{"formula": "Ga6AlAs6Sb", "sg": "P1", "case": "neutral Sb-on-Ga antisite (site 3 of 6), 28-atom cell, from the pure elements", "xc": "PBEsol", "remark": "doubtful", "defect formation enthalpy ΔH_f [eV]": 2.2}
{"formula": "VNbCN", "sg": "P3m1", "case": "neutral H interstitial, under -1.5% of biaxial strain in the (0001) plane, 36-atom cell, from the pure elements", "xc": "r2SCAN", "remark": "doubtful: it includes the strain energy of another functional's geometry", "defect formation enthalpy ΔH_f [eV]": 1.3}
{"formula": "W2Ta3", "sg": "Fmmm", "case": "neutral O interstitial, 35-atom cell, Ta-rich", "xc": "PBEsol", "defect formation enthalpy ΔH_f [eV]": -3.3}
{"formula": "ordered NaAgSe0.25S0.25Te0.5", "sg": "I4mm", "case": "neutral Te vacancy defect, 24-atom supercell, referenced to the pure elements", "xc": "PET-OMat-S+D3(BJ) (machine-learned potential)", "defect formation enthalpy ΔH_f [eV]": 2.1}